First-principles data

formula  space group  system  method  remark  result  experimental value
TlHgInI<sub>2</sub>  P2<sub>1</sub>/m, no. 11  -  r2SCAN+rVV10  -  average net Bader charge per Tl atom 0.53 e; average net Bader charge per Hg atom -0.05 e; average net Bader charge per In atom 0.65 e; average net Bader charge per I atom -0.57 e  -
C<sub>13</sub>H<sub>9</sub>MnNO<sub>5</sub>  Imma, no. 74  -  r2SCAN+rVV10  -  NN H–C separation 1.08 angstrom; NN C–O separation 1.26 angstrom; NN N–O separation 1.32 angstrom; nearest-neighbour C–C distance 1.38 angstrom; NN Mn–O separation 2.13 angstrom  -
Fe2TiSi  Fm-3m  -  r2SCAN  -  electron DOS effective mass 8.6 m_0; electron effective density of states (Nc) at 300 K 6.3e+20 per cm³; energy separation to the next conduction band 0.00 eV; effective mass of a hole (m*<sub>h</sub>) 0.65 m_0; valence-band density-of-states effective mass 1.2 m_0; hole effective density of states (Nv) at 300 K 3.5e+19 per cm³  -
Sc<sub>3</sub>AuCN  P-3m1, no. 164  -  r2SCAN  -  mean Bader atomic volume of scandium 9.9 Å^3; mean Bader atomic volume of gold 27.4 Å^3; mean Bader atomic volume of carbon 17.1 Å^3; mean Bader atomic volume of nitrogen 15.1 Å^3  -
RbAuGa2Br8  P-3  -  HSE06  -  calculated electronic band gap 2.6 eV  -
Sr7Sn3O2  Cmmm  119Sn Mössbauer spectrum  r2SCAN  -  ⟨δ⟩ relative to CaSnO<sub>3</sub> or SnO<sub>2</sub> 1.90 mm/s  -
SrCaAsBr  R3m, no. 160  -  r2SCAN+rVV10  -  ab-plane hole mass 1.8 m_0; hole effective mass along [001] 3.3 m_0  -
C19H11Br2NO  P-1  -  HSE06  -  calculated electronic band gap 3.5 eV  -
Ti8C4Bi  C2/m  -  r2SCAN  -  average net Bader charge per Ti atom 1.27 e; average net Bader charge per C atom -2.24 e; average net Bader charge per Bi atom -1.21 e  -
Zr2AlSn3  Amm2  -  r2SCAN  -  C<sub>44</sub> 67.6 GPa; C<sub>55</sub> 68.5 GPa; C<sub>66</sub> 101 GPa  -
Ba2Au5Al5  Amm2  -  r2SCAN  -  NN Au–Al separation 2.55 angstrom; NN Ba–Au separation 3.39 angstrom  -
WMo<sub>3</sub>  Fm-3m, no. 225  -  r2SCAN  -  C<sub>11</sub> 518 GPa; C<sub>12</sub> 169 GPa; C<sub>44</sub> 117 GPa  -
RbPaBi<sub>2</sub>  R-3m, no. 166  -  r2SCAN+rVV10  -  bismuth electric field gradient (V<sub>zz</sub>) 11.4 ×10²¹ V/m²; η<sub>Q</sub>(Bi) 0.00; Bi quadrupolar coupling constant C<sub>Q</sub> (absolute value) 117 MHz; highest zero-field quadrupole resonance frequency of the Bi nuclei 19.4 MHz  -
KHSe3  P-1  -  r2SCAN+rVV10 shifted to the HSE06 gap  -  refractive index for 589 nm light polarised at an angle of 44° to the b-axis 1.93; principal index of refraction at λ = 589 nm with vibration direction 46° from c 2.67; principal index of refraction at λ = 589 nm with vibration direction 44° from c 3.84  -
La12Co7Al  R-3  -  r2SCAN  -  magnetization M 0.0 μB per atom  -
C<sub>13</sub>H<sub>14</sub>Cl<sub>2</sub>CoN<sub>2</sub>  P2<sub>1</sub>/m, no. 11  -  r2SCAN+rVV10  -  Co quadrupolar coupling constant C<sub>Q</sub> (absolute value) 63.9 MHz; highest zero-field quadrupole resonance frequency of the Co nuclei 13.0 MHz  -
CaAlF<sub>6</sub>  Fm-3m, no. 225  -  r2SCAN  -  NN Al–F separation 1.79 angstrom; NN Ca–F separation 2.25 angstrom  -
AgCuFeO<sub>4</sub>  C2/m, no. 12  -  r2SCAN+U  -  number of 2p electrons per oxygen atom in filled states 5.0; occupied O 2p band centre relative to the VBM -3.83 eV  -
Sr2La2MgRuO8  P4/mmm  -  r2SCAN  -  strontium electric field gradient (V<sub>zz</sub>) -7.65 ×10²¹ V/m²; η<sub>Q</sub>(Sr) 0.08; Sr quadrupolar coupling constant C<sub>Q</sub> (absolute value) 56.4 MHz; highest zero-field quadrupole resonance frequency of the Sr nuclei 9.39 MHz; lanthanum electric field gradient (V<sub>zz</sub>) -6.19 ×10²¹ V/m²; η<sub>Q</sub>(La) 0.02  -
CsGdTe<sub>3</sub>O<sub>8</sub>  R-3, no. 148  -  r2SCAN  -  calculated electronic band gap 3.8 eV  -
Mn<sub>2</sub>Co<sub>3</sub>Ge  Cmmm, no. 65  -  r2SCAN  -  germanium site moment -0.06 μB  -
La<sub>3</sub>Pt<sub>4</sub>Ge<sub>2</sub>  C2/m, no. 12  -  r2SCAN  metallic, and in good metals electrons carry most of the heat  Pugh's ductility index (B/G) 3.96; longitudinal speed of sound 3.64 km s⁻¹; transverse acoustic velocity 1.58 km s⁻¹; average speed of sound 1.79 km s⁻¹; Debye temperature (Θ<sub>D</sub>) 187 K; κ<sub>ph</sub>,min 0.47 W/m-K  -
Ba<sub>2</sub>Pt  P4<sub>2</sub>/mnm, no. 136  -  r2SCAN  -  shear modulus 11.2 GPa; elastic modulus 29.3 GPa; Poisson ratio (ν) 0.31; density ρ 5.96 g/cm3; bulk modulus under hydrostatic loading 25.6 GPa; universal anisotropy factor A<sub>U</sub> 0.31  -
SrAgZnSn<sub>2</sub>  I-4m2, no. 119  -  r2SCAN  -  mean atomic volume 25 Å³ per atom  -
Pb(SeO3)2  P21/c  -  HSE06  -  calculated electronic band gap 2.7 eV  -
C<sub>24</sub>H<sub>23</sub>NO<sub>5</sub>S  P1, no. 1  -  r2SCAN+rVV10  -  electron effective mass m* 7.00 m_0  -
Y<sub>5</sub>AgIn<sub>4</sub>  P4/mmm, no. 123  -  r2SCAN  -  mean atomic volume 26 Å³ per atom  -
silver perrhenate  I4<sub>1</sub>/a, no. 88  -  r2SCAN  -  bulk modulus B<sub>0</sub> 48 GPa  bulk modulus 31 GPa
(NH4)2Mg(SO4)2·6H2O  P21/c  -  r2SCAN+rVV10  -  nitrogen electric field gradient (V<sub>zz</sub>) -0.40 ×10²¹ V/m²; η<sub>Q</sub>(N) 0.39; N quadrupolar coupling constant C<sub>Q</sub> (absolute value) 0.197 MHz; highest zero-field quadrupole resonance frequency of the N nuclei 0.167 MHz; magnesium electric field gradient (V<sub>zz</sub>) -0.72 ×10²¹ V/m²; η<sub>Q</sub>(Mg) 0.58  -
Co<sub>2</sub>Al<sub>2</sub>Si  P-3m1, no. 164  -  r2SCAN  -  calculated electronic band gap 0.0 eV  -
Ba<sub>2</sub>Pd<sub>3</sub>Au  R-3m, no. 166  -  r2SCAN  -  Pd quadrupolar coupling constant C<sub>Q</sub> (absolute value) 196 MHz; highest zero-field quadrupole resonance frequency of the Pd nuclei 58.7 MHz  -
Hg<sub>2</sub>SnCl<sub>2</sub>  R-3m, no. 166  -  r2SCAN+rVV10  -  formation energy -0.6 eV atom⁻¹  -